PBEsol + Boltzmann transport with a constant mean free path run on PdSn₃ [Cmce, no. 64], r2SCAN structure, axes b < c < a (remark: the same calculation in r2SCAN missed its lab check) finished: apparent carrier density from the size of the mean Hall coefficient at 295 K = 6.21 ×10²² cm⁻³, Hall mobility at 295 K per nm of mean free path = 0.559 cm²/(V s)
r2SCAN + Boltzmann transport with a constant mean free path run on CaAu₂ [Imma, no. 74], r2SCAN structure, axes a < b < c (remark: this method missed its lab check) finished: apparent carrier density from the size of the mean Hall coefficient at 295 K = 1.63 ×10²² cm⁻³, Hall mobility at 295 K per nm of mean free path = 2.43 cm²/(V s)